First-principles data

bare NiSi(010), in the setting Pnma, whose b is the shortest axis, surface Si atom (bonded to 4 Ni and Si, and to Br of the adsorbate; 0.1 Å above the adsorbate-free surface's top heavy atom) beside adsorbed atomic Br, coverage 0.89 per nm² by PBEsol ΔSCF on r2SCAN+rVV10 geometries (remark: its lab check passed, but had no case like this; the thin slab distorts; the surface is metastable, as it has a lower form) → Fermi-referenced Si 2p3/2 XPS binding energy calibrated to a single measured peak 99.95 eV, ΔBE(Si 2p3/2) vs. the substrate peak 0.19 eV
H-covered Si(100)-p(2×1) with all dimers doubly occupied (one H per dimer Si), surface Si atom (bonded to 3 Si, and to O of the adsorbate; level with the adsorbate-free surface's top heavy atom) beside reacted hexafluoroacetylacetone (enol) (turned into C5H3F6O2 (with H from the slab, on Si)), coverage 0.85 per nm² by HSE06 ΔSCF on r2SCAN+rVV10 geometries (remark: its lab check passed, but had no case like this; other products may be lower) → EB(Si 2p3/2) (adsorbate-free surface E_vac = 0, calibrated to one experimental line) 104.98 eV, ΔBE(Si 2p3/2) vs. the substrate peak 1.07 eV
amorphous SiO2 with a surface OH density of 4.1 nm⁻², surface Si atom (bonded to 3 O, and to O of the adsorbate; 1.2 Å below the adsorbate-free surface's top heavy atom) beside reacted CO2 (inserted into a surface Si-O bond), coverage 0.69 per nm² by r2SCAN ΔSCF on r2SCAN+rVV10 geometries (remark: its lab check passed, but had no case like this; one small patch, and a learned potential made the glass; the surface is metastable, as it has a lower form; other products may be lower) → EB(Si 2p3/2) (adsorbate-free surface E_vac = 0, calibrated to one experimental line) 109.27 eV, ΔBE(Si 2p3/2) vs. the substrate peak 0.41 eV, ΔBE_initial(Si 2p3/2) vs. substrate peak 0.18 eV, final-state contribution to the Si 2p3/2 core-level shift relative to the substrate peak 0.23 eV
pristine CoSi2(111) terminated by a complete Si–Co–Si triple layer, surface Si atom (bonded to 3 Co and 3 Si, and to Al of the adsorbate; level with the adsorbate-free surface's top heavy atom) beside intact adsorbed AlEt3, coverage 0.91 per nm² by RPBE ΔSCF on r2SCAN+rVV10 geometries (remark: its lab check passed, but had no case like this; at best metastable, as a reacted form is lower) → Fermi-referenced Si 2p3/2 XPS binding energy calibrated to a single measured peak 98.86 eV, ΔBE(Si 2p3/2) vs. the substrate peak -0.63 eV